First-principles data

Q: What does r2SCAN give for AgBiCuO4 (Imma)?
A: The sizes of spin moments (with spin-orbit coupling, Cu) is 0.63 μB and the net spin moment (with spin-orbit coupling) is 0.99 μB per formula unit.

Task: estimate the r2SCAN result for PtRbTeO₆ (No. 149).
Answer: sizes of spin moments (with spin-orbit coupling, Pt) 0.28 μB and net spin moment (with spin-orbit coupling) 0.93 μB per formula unit

Task: estimate the r2SCAN+U result for Tl3Mg2NiF9 (P-3m1).
Answer: sizes of spin moments (with spin-orbit coupling, Ni) 1.77 μB

Task: estimate the r2SCAN+rVV10 result for Na<sub>2</sub>Pa<sub>2</sub>HfSe<sub>6</sub> (C2/m).
Answer: sizes of spin moments (with spin-orbit coupling, Pa) 1.04 μB and sizes of spin moments (with spin-orbit coupling, Hf) 0.36 μB